Compound; Space group; Method; Result
BaMnGeS4; Fdd2; r2SCAN+rVV10; "nearest neighbours (Ge–S) 2.20 Å; nearest neighbours (Mn–S) 2.37 Å; nearest neighbours (Ba–S) 3.20 Å"
thallium(III) arsenate; Cmcm, orthorhombic; r²SCAN; "electron mass (along b) 0.27 m_e; electron mass (along a) 0.28 m_e; electron mass (along c) 0.32 m_e"
V2CuAl; P21/m; r²SCAN; "plasma frequency 4.25 eV; rms Fermi velocity 4.11 ×10⁵ m/s; resistivity times mean free path 12.7 ×10⁻¹⁶ Ω m²; lowest plasma frequency 2.89 eV; highest plasma frequency 5.20 eV; resistivity times mean free path along best axis 8.06 ×10⁻¹⁶ Ω m²"
RbNaAgF₆; C2, monoclinic; r²SCAN; "electrons per atom (filled shells, Rb 4p) 6.0; band centre from the valence band top (filled shells, Rb 4p) -7.53 eV; electrons per atom (filled shells, Ag 4d) 8.6; band centre from the valence band top (filled shells, Ag 4d) -4.90 eV; electrons per atom (filled shells, F 2p) 5.6; band centre from the valence band top (filled shells, F 2p) -2.41 eV"